amorphous In-Ga-Zn oxide (In:Ga:Zn = 1:4:1), Ga atom (neighbours O at 1.78, 1.81 and 1.87 Å; nearest metal Ga at 2.90 Å; 1.55 Å from the defect) at an O vacancy (charge +1; the missing O was bonded to 1 In and 2 Ga; nearest metals Ga at 1.5 Å, Ga at 1.8 Å, In at 2.2 Å, Ga at 3.4 Å and In at 3.4 Å) by HSE06 on r2SCAN geometries (remark: not checked against measurements; a learned potential made the glass; this method's Ga and In couplings were 30 to 70% too small in two measured radicals; the isotropic part lacks core polarization; this form is never the stable one in HSE06) => isotropic ⁶⁹Ga hyperfine coupling 787 MHz, principal ⁶⁹Ga hyperfine value (smallest in size) 728 MHz, principal ⁶⁹Ga hyperfine value (middle in size) 735 MHz, principal ⁶⁹Ga hyperfine value (largest in size) 896 MHz
gallium zinc oxide (amorphous, 5 Ga per 1 Zn), Ga atom (neighbours O at 1.86, 1.86, 1.88 and 1.89 Å; nearest metal Ga at 3.09 Å; 4.24 Å from the defect) at an O vacancy (charge +1; the missing O was bonded to 2 Ga and 2 Zn; nearest metals Ga at 1.8 Å, Zn at 2.0 Å, Zn at 2.2 Å, Ga at 2.3 Å and Ga at 3.2 Å) by HSE06 on r2SCAN geometries (remark: not checked against measurements; a learned potential made the glass; this method's Ga and In couplings were 30 to 70% too small in two measured radicals; the isotropic part lacks core polarization; this form is never the stable one in HSE06) => isotropic ⁶⁹Ga hyperfine coupling 72.9 MHz, principal ⁶⁹Ga hyperfine value (smallest in size) 70.7 MHz, principal ⁶⁹Ga hyperfine value (middle in size) 71.0 MHz, principal ⁶⁹Ga hyperfine value (largest in size) 76.8 MHz
underdense amorphous InGaZnO4 of density 5.24 g/cm³, Ga atom (neighbours O at 1.82, 1.83, 1.88 and 1.89 Å; nearest metal Zn at 3.16 Å; 4.67 Å from the defect) at an O vacancy (charge +1; the missing O was bonded to 1 Ga and 2 Zn; nearest metals Ga at 1.8 Å, Zn at 2.0 Å, Zn at 2.2 Å, Zn at 3.0 Å and Ga at 3.6 Å) by HSE06 on r2SCAN geometries (remark: not checked against measurements; a learned potential made the glass; this method's Ga and In couplings were 30 to 70% too small in two measured radicals; the isotropic part lacks core polarization; this form is never the stable one in HSE06) => isotropic ⁶⁹Ga hyperfine coupling 76.6 MHz, principal ⁶⁹Ga hyperfine value (smallest in size) 73.2 MHz, principal ⁶⁹Ga hyperfine value (middle in size) 73.3 MHz, principal ⁶⁹Ga hyperfine value (largest in size) 83.5 MHz
indium gallium oxide (amorphous, 1 In per 5 Ga), Ga atom (neighbours O at 1.81, 1.86, 1.86 and 1.90 Å; H at 2.18 Å; nearest metal Ga at 2.93 Å; 2.18 Å from the defect) at interstitial H (charge 0; as H on metal; nearest metals Ga at 2.2 Å, In at 2.8 Å, Ga at 2.8 Å, Ga at 3.0 Å and Ga at 3.1 Å) by LAK on r2SCAN geometries (remark: a learned potential made the glass; the structure isn't a minimum in HSE06; the isotropic part lacks core polarization; this form is never the stable one in HSE06) => isotropic ⁶⁹Ga hyperfine coupling -147 MHz, principal ⁶⁹Ga hyperfine value (smallest in size) -138 MHz, principal ⁶⁹Ga hyperfine value (middle in size) -150 MHz, principal ⁶⁹Ga hyperfine value (largest in size) -154 MHz
gallium zinc oxide (amorphous, 1 Ga per 1 Zn), Ga atom (neighbours O at 1.85, 1.85 and 1.85 Å; nearest metal Zn at 3.01 Å; 2.0 Å from the defect) with the most spin in its sphere at an O vacancy (charge +1; the missing O was bonded to 3 Ga; nearest metals Ga at 1.8 Å, Ga at 2.0 Å, Ga at 2.1 Å, Zn at 3.3 Å and Zn at 3.6 Å) by r²SCAN (remark: not checked against measurements; a learned potential made the glass; this method's Ga and In couplings were 30 to 70% too small in two measured radicals; the isotropic part lacks core polarization; this form is never the stable one in HSE06) => isotropic ⁶⁹Ga hyperfine coupling 2089 MHz, principal ⁶⁹Ga hyperfine value (smallest in size) 2017 MHz, principal ⁶⁹Ga hyperfine value (middle in size) 2019 MHz, principal ⁶⁹Ga hyperfine value (largest in size) 2233 MHz
Ga2O3 in the amorphous state, Ga atom (neighbours O at 1.85, 1.88, 1.91, 1.97 and 2.02 Å; nearest metal Ga at 2.84 Å; 5.26 Å from the defect) at an O vacancy (charge +1; the missing O was bonded to 3 Ga; nearest metals Ga at 1.8 Å, Ga at 2.1 Å, Ga at 3.0 Å, Ga at 3.2 Å and Ga at 3.3 Å) by r²SCAN (remark: not checked against measurements; a learned potential made the glass; this method's Ga and In couplings were 30 to 70% too small in two measured radicals; the isotropic part lacks core polarization; this form is never the stable one in HSE06) => isotropic ⁶⁹Ga hyperfine coupling 28.5 MHz, principal ⁶⁹Ga hyperfine value (smallest in size) 26.9 MHz, principal ⁶⁹Ga hyperfine value (middle in size) 27.0 MHz, principal ⁶⁹Ga hyperfine value (largest in size) 31.6 MHz
gallium zinc oxide (amorphous, 2 Ga per 1 Zn), Ga atom (neighbours O at 1.82, 1.84 and 1.88 Å; nearest metal Ga at 2.74 Å; 1.58 Å from the defect) with the most spin in its sphere at an O vacancy (charge +1; the missing O was bonded to 3 Ga; nearest metals Ga at 1.6 Å, Ga at 1.9 Å, Ga at 2.1 Å, Zn at 3.2 Å and Ga at 3.2 Å) by LAK on r2SCAN geometries (remark: not checked against measurements; a learned potential made the glass; the isotropic part lacks core polarization; this form is never the stable one in HSE06) => isotropic ⁶⁹Ga hyperfine coupling 1335 MHz, principal ⁶⁹Ga hyperfine value (smallest in size) 1275 MHz, principal ⁶⁹Ga hyperfine value (middle in size) 1279 MHz, principal ⁶⁹Ga hyperfine value (largest in size) 1451 MHz
amorphous phase of In-Ga-Zn-O with 1:3:2 cation stoichiometry, Ga atom (neighbours O at 1.85, 1.86 and 1.87 Å; nearest metal Zn at 2.74 Å; 2.48 Å from the defect) with the most spin in its sphere at an O vacancy holding one H (charge 0; as H on metal; the missing O was bonded to 3 Ga; nearest metals Ga at 1.9 Å, Ga at 1.9 Å, Ga at 2.5 Å, Ga at 3.3 Å and Ga at 3.3 Å) by r²SCAN (remark: not checked against measurements; a learned potential made the glass; this method's Ga and In couplings were 30 to 70% too small in two measured radicals; the isotropic part lacks core polarization; this form is never the stable one in HSE06) => isotropic ⁶⁹Ga hyperfine coupling 1724 MHz, principal ⁶⁹Ga hyperfine value (smallest in size) 1656 MHz, principal ⁶⁹Ga hyperfine value (middle in size) 1661 MHz, principal ⁶⁹Ga hyperfine value (largest in size) 1856 MHz
amorphous phase of In-Ga-Zn-O with 1:3:6 cation stoichiometry, Ga atom (neighbours O at 1.85, 1.88, 1.92, 1.98 and 2.04 Å; nearest metal Zn at 2.78 Å; 4.06 Å from the defect) at an O vacancy (charge +1; the missing O was bonded to 2 Ga and 1 Zn; nearest metals Ga at 1.7 Å, Ga at 1.8 Å, Zn at 2.6 Å, Zn at 3.2 Å and Ga at 3.3 Å) by LAK on r2SCAN geometries (remark: not checked against measurements; a learned potential made the glass; the isotropic part lacks core polarization; this form is never the stable one in HSE06) => isotropic ⁶⁹Ga hyperfine coupling -21.2 MHz, principal ⁶⁹Ga hyperfine value (smallest in size) -20.8 MHz, principal ⁶⁹Ga hyperfine value (middle in size) -21.3 MHz, principal ⁶⁹Ga hyperfine value (largest in size) -21.7 MHz